DFT (LDA) run on trigonal Ge1 Si8 Sn3 [No. 156], P_{Si} (site 6 of 8), 1 in 24 (remark: doubtful) finished: cell spin magnetic moment = 0.246 μ_B, maximum local spin moment = 0.007 μ_B
DFT-r2SCAN run on rhombohedral scandium(III) selenide [No. 148], Sn_{Sc} (site 3 of 3), 1 in 16 finished: cell spin magnetic moment = 0.998 μ_B, maximum local spin moment = 0.185 μ_B
DFT-r2SCAN run on rhombohedral Al3 Cr1 O8 Zn2 [No. 166], neutral V_{Al}, 28-atom cell finished: cell spin magnetic moment = 3 μ_B, maximum local spin moment = 1.629 μ_B
DFT (LDA) run on 6H-zinc sulfide, As_{Zn} (site 2 of 3), 1 in 24 finished: cell spin magnetic moment = 0.993 μ_B, maximum local spin moment = 0.640 μ_B